DFT results

1. O vacancy in a-InGaZnO4, O coordination 2 In + 1 Zn, mean of 4 sites: HSE06 hybrid DFT (remark: a learned potential made the glass; not checked against measurements) lowest vacancy hopping barrier for a single hop in the +2 charge state 0.71 eV